Simulation summary

* RhSiTe(100) surface (P2<sub>1</sub>/c), sites: 1: the study of adsorption in the RPA (on RPBE's orbitals and r²SCAN+rVV10's structures) E<sub>ads</sub>^RPA(CO) -0.96 eV
* BeCa<sub>2</sub>P<sub>4</sub>Zn<sub>3</sub>(0001) surface (P-3m1), sites: 1: the study of adsorption in the RPA (on RPBE's orbitals and r²SCAN's structures) E<sub>ads</sub>^RPA(CO) -0.35 eV